We ran r²SCAN+rVV10 on a free-standing (100) slab of antipolar orthorhombic (Pbca) HfO2 with 7 cation layers (pristine surface, indexed using lattice parameters 10.0, 5.2 and 5.0 Å) (remark: not checked against measurements) and found that its mean cation Bader charge in cation layer 7 (counted from the face with the higher vacuum level) is 2.59 e.